Calculated properties

Formula; Symmetry; Case; Functional; Remark; Result
substitutional Sb on the Ti site in amorphous Ti42Si8N50; -; unweighted average over sites; DFT-r2SCAN; "not checked against measurements; a learned potential made the glass; some hops end in hardly any well; sites were chosen for an easy hop of the host's atom"; migration energy for exchange with a neighbouring Ti vacancy 0.70 eV
reaction MoOF4 + CH3CH(CH3)OH → MoO(CH3CH(CH3)O)F3 + HF in the gas phase; -; -; PW6B95-D3(BJ)//ωB97X-D3(BJ); the same calculation in ωB97M-V missed its lab check on activation energies; Δ‡H at 298 K (singlet PES, referenced to separated reactants) 1.4 kJ mol⁻¹
AlN (aluminium nitride); -; H_i-Mg_Al associate, spin-polarized, total moment 1 μB at charge state -1 and 0 μB at charge state -2; DD-r²SCAN; "one charge is never the lowest (negative U); the pair isn't bound at some charges; such values missed their lab check"; "luminescence band width at 0 K for capture of an electron by the defect with charge -1 0.84 eV; free-to-bound emission linewidth at 0 K (hole capture in charge state -2) 0.66 eV"
HfZrO4 (hafnium zirconate); P21; point defect Bi_Hf, alloy with an ordered atomic arrangement; DFT-HSE06; -; "r_min(Bi–O), charge state q = +1 2.04 Å; Bi displacement from the ideal lattice site, charge state +1 0.05 Å; r_min(Bi–O), charge state q = -1 2.17 Å; Bi displacement from the ideal lattice site, charge state -1 0.11 Å"